First-principles data

## WNiSi (Pnma)
SevenNet-l3i5 (machine-learned potential) results
E_f: -0.41 eV atom⁻¹

## CdMg2Se5Zn2 (#119), (100) surface plane, 8.2 Å thin film
GGA-PBEsol results
calculated Eg (direct): 1.864 eV

## Co3Ga4 (#166), (0001) surface plane, 6.4 Å thin film
r²SCAN+rVV10 results
electronic DOS in a window of about ±0.2 eV centered on the Fermi energy: 0.614 states/eV per atom

## Ta2NbWS8 (Pmm2), neutral W-on-Ta antisite (site 1 of 2), 24-atom cell, from the pure elements
rVV10 results
formation energy E_f: 0.79 eV

## Pd6WZn (#123)
HSE06 hybrid DFT results
electronic DOS in a window of about ±0.4 eV centered on the Fermi energy: 0.268 states/eV per atom

## MnRu2Sb (Fm-3m), Co substituting for Mn, 1 in 8
r2SCAN meta-GGA results
substitution energy E_sub: 1.12 eV

## PdNi2Se2 (C2/m), Pt substituting for Ni, 1 in 16
BEEF-vdW results
electronic DOS in a window of about ±0.4 eV centered on the Fermi energy: 0.759 states/eV per atom

## Ag2Cu2In (#166)
PET-OMat-S (machine-learned potential) results
E_f: 0.15 eV atom⁻¹

## Hf2S5Te3Zr2 (#6), 2D sheet, 1 layer thick
rVV10 results
vacuum work function: 5.20 eV

## NbO14TaY6 (#5)
WC results
calculated electronic band gap: 3.13 eV

## CdHg3Se4 (#31), tellurium atom occupying a selenium lattice site (TeSe) (site 1 of 3), 1 out of 16
rSCAN results
remark: doubtful: it includes the strain energy of another functional's geometry
substitution energy E_sub: 0.24 eV

## AgHfInPd (#216)
PET-OMAD-S (machine-learned potential) results
V/N: 17.8 Å^3/atom

## MoNiTi2 (#123), (110) surface plane, 8.7 Å thin film
optB88-vdW results
electronic DOS in a window of about ±0.2 eV centered on the Fermi energy: 1.067 states/eV per atom

## Hf2S6Se2SnTi (#8)
r²SCAN+D3(BJ) results
average nearest-neighbor distance around Ti (CN = 6): 2.484 angstrom
average nearest-neighbor distance around Sn (CN = 6): 2.584 angstrom

## Fe3Ni2Pt4 (#12), (100) surface plane, 15.7 Å thin film
r2SCAN meta-GGA results
electronic DOS in a window of about ±0.2 eV centered on the Fermi energy: 0.686 states/eV per atom
spin polarization P close to the Fermi level: -57.07 %

## CdAl2SnO6 (R3), Tl substituting for Cd, 1 in 7
r²SCANh results
calculated largest gap near EF: 2.469 eV
maximum site-projected spin moment: 0.284 μB

## Cd2MgSe6Zn3 (#156), neutral vacant zinc site (VZn) (site 1 of 3), 36 atoms per supercell
r2SCAN meta-GGA results
mean outward displacement of first-shell atoms from the defect site: -0.011 angstrom
maximum change in position of a host atom: 0.107 angstrom

## SrRuCuO5 (C2/c)
r2SCAN meta-GGA results
lattice parameter a: 6.424 angstrom
lattice parameter b: 9.259 angstrom
unit cell dimension c: 7.196 angstrom

## Mo3Se10W2 (#8)
HSE06+D3(BJ) results
remark: doubtful
conduction-band effective mass: 0.56 mₑ

## WPd12Sn3 (P4/mmm), neutral Pd vacancy (site 3 of 5), 32-atom cell
N12 results
electronic DOS in a window of about ±0.4 eV centered on the Fermi energy: 0.546 states/eV per atom

## Cl4NaOTa, neutral vacant tantalum site (VTa) in a sheet, 28 atoms per supercell
r2SCAN meta-GGA results
CBM depth below vacuum: 7.56 eV

## FeNi5 (#65), (010) surface plane, 10.4 Å thin film
HSEsol results
calculated electronic band gap: 0.00 eV

## K2PuCl6 (C2/m), (110) surface, 11.7 Å film
r2SCAN meta-GGA results
remark: doubtful: the cells may differ in a second way, such as a distortion that only some of them made, so their differences needn't come from the stated change
CBM depth below vacuum: 5.46 eV

## IrRhCoAl3 (P4mm)
GGA-PBEsol results
remark: without LO-TO splitting
top zone-centre optical mode: 427 cm^-1